First-principles data

With DFT-HSE06, we obtain for interstitial B in monoclinic hafnium(IV) oxide (total magnetic moment 1 μB for q = -2 and 0 μB for q = -3, metastable configuration at q = -3) (remark: one charge is never the lowest (negative U); such energies were too low in their lab check) a Franck-Condon photoionization energy for electron release from charge -3 of 1.94 eV.
Calculations on interstitial Fe in alpha-quartz silicon(IV) oxide (space group P3221) (spin-polarized, total moment 4 μB at charge state 0 and 3 μB at charge state -1) with DFT-r2SCAN (remark: the spin is unsure; such energies were too low in their lab check) yield a Franck-Condon photoionization energy for electron release from charge -1 of 2.65 eV, a vertical PL energy, valence band hole captured by the defect at q = -1 of 3.96 eV and a vertical hole photoionization energy of the defect in charge state 0 of 6.57 eV.